PET-OMat-S (machine-learned potential) run on ordered Hg0.25Mg0.25Zn0.5Te (space group Pm) finished: isotropic aggregate VS = 1.743 km/s, ΘD (elastic) = 181.8 K
DFT (PBEsol) run on hafnium disulphide, 2D sheet finished: EA = 5.2 eV
PBEsol+DMFT run on strontium copper chromium sulfide SrCuCrS3 (space group P21/m), F_S center (next to 3 Cr), 16.7% F doping finished: maximum long-time d-shell magnetic moment in the paramagnetic phase = 3.936 μ_B, maximum instantaneous local moment of a d shell = 4.064 μ_B
DFT (PBEsol) run on gadolinium scandium germanide GdScGe (space group I4/mmm), (100) face, 8.4 Å thick film finished: workfunction = 3.3 eV
r2SCAN+rVV10 run on PtNi3 intermetallic (space group R-3m) finished: cell volume per atom = 12 Å³/atom
PET-OMat-S (machine-learned potential) run on PtIn5 (space group I4/mcm), (110) surface, 3.5 Å film finished: surface energy per unit area = 0.5 J/m2
BEEF-vdW run on ScPd2Ga intermetallic (space group P63/mmc), (10-10) face, 11.1 Å thick film (remark: doubtful: it includes the strain energy of another functional's geometry) finished: surface energy per unit area = 1.5 J/m2
DFT (PBEsol) run on Cr4Al (space group I4/m) finished: bulk modulus B = 236 GPa
HSE06 hybrid DFT run on alpha-lithia, Sn_Li center, 6.25% Sn doping finished: computed largest gap near EF = 1.154 eV, computed occupied-unoccupied gap = 1.035 eV, net spin magnetisation per cell = 0.999 μ_B, maximum atom-resolved spin moment = 0.341 μ_B; vs expt.: undoped Li2O (Fm-3m): band gap 8.0 eV (single crystal)
r2SCAN meta-GGA run on ordered PbSi1.5Ge2.5 (space group Imm2) finished: cell volume per atom = 25 Å³/atom
PBEsol+D3(BJ) run on ordered In0.125Ga0.125Al0.75N (space group P3m1), Si_Al center (site 5 of 6), 16.7% Si doping (remark: doubtful) finished: net spin magnetisation per cell = 0.193 μ_B, maximum atom-resolved spin moment = 0.104 μ_B
mBEEF run on scandium platinum silicide ScPt2Si (space group Cmcm), (110) face, 6.9 Å thick film finished: workfunction = 5.2 eV